First-principles data

## α-cristobalite SiO₂(101) surface with 4.9 single silanol groups per nm², band of the O-H stretch of weakly hydrogen-bonded OH bonded to Si (one mode per cell) at the reacting site after the step Zn-O-H* + Hf(NMe2)4 → Zn-O-Hf(NMe2)3* + HNMe2 (earlier: ZnMe2 binds at O-H and loses Me as CH4, then H2O replaces the grafted group's Me with OH, releasing CH4), cell area 1.6 nm²
rev-vdW-DF2 results
remark: the product may have lower forms
d_avg of the bonds involved in the stretching mode: 0.985 Å